First-principles data

PtGaF₆ in C2/m by DFT (LDA) => computed band gap 0.00 eV
Li₆YLuAs₄ in C2/m by PET-OMat-S (machine-learned potential) (remark: without LO-TO splitting) => highest zone-center phonon frequency 452 cm-1